We ran PBEsol, harmonic on InGe7 in #215 (element: In) and found that its 1D u_rms (In, 298 K, PBEsol) is 0.131 angstrom.